Computed values

Crystal, Space group, Case, Method, Remark, Three-axis average of the transverse orbital MR at a field-mean free path product of 100 T nm [%], Three-axis average of the transverse orbital MR at a field-mean free path product of 1000 T nm [%], "Longitudinal orbital MR ratio [ρ(B) − ρ(0)]/ρ(0) at Bℓ = 100 T nm, three-axis mean [%]", "Longitudinal orbital MR ratio [ρ(B) − ρ(0)]/ρ(0) at Bℓ = 1000 T nm, three-axis mean [%]"
cubic Li₂CdGe, Fm3̄m, r2SCAN structure, HSE06 + Boltzmann transport with a constant mean free path, not checked against measurements; the lattice has imaginary phonons at 295 K in one or more functionals, 1.7, 37, 1.3, 15
tetragonal CaPtAs, I4₁md, r2SCAN structure, LAK + Boltzmann transport with a constant mean free path, not checked against measurements, 3.9, 82, 1.2, 13
Hf5Sn3, P63/mcm, r2SCAN structure, PBEsol + Boltzmann transport with a constant mean free path, not checked against measurements, 2.6, 49, 1.1, 17
Re3P4, C2/m, "r2SCAN structure, axes b < c < a", r2SCAN + spin-orbit coupling + Boltzmann transport with a constant mean free path, not checked against measurements, 0.87, 29, 0.58, 20
V3GeC, Cmcm, "r2SCAN structure, axes a < c < b", PBEsol + Boltzmann transport with a constant mean free path, not checked against measurements, 2.4, 51, 0.97, 17
tetragonal Ta₃Ga₂, P4/mbm, r2SCAN structure, HSE06 + Boltzmann transport with a constant mean free path, not checked against measurements, 1.2, 36, 0.32, 7.0
hexagonal CaZnGe, P6₃/mmc, r2SCAN structure, HSE06 + Boltzmann transport with a constant mean free path, "not checked against measurements; its Fermi surface is small, so slight doping could change this greatly", 3.9, 220, 0.27, 3.5
La2Ir7, R-3m, r2SCAN structure, PBEsol + Boltzmann transport with a constant mean free path, not checked against measurements, 5.3, 99, 2.7, 34
rock-salt scandium monosulphide, Fm3̄m, r2SCAN structure, HSE06 + Boltzmann transport with a constant mean free path, not checked against measurements, 0.73, 11, 0.45, 3.7
trigonal Ti₆O, P3̄1m, r2SCAN structure, PBEsol + Boltzmann transport with a constant mean free path, not checked against measurements, 1.0, 25, 0.58, 11
AlB2-type titanium diboride, -, r2SCAN structure, r2SCAN + Boltzmann transport with a constant mean free path, not checked against measurements, 2.8, 100, 2.1, 50
orthorhombic TaRuB, Pmma, "r2SCAN structure, axes b < c < a", r2SCAN + Boltzmann transport with a constant mean free path, not checked against measurements, 2.1, 57, 0.85, 12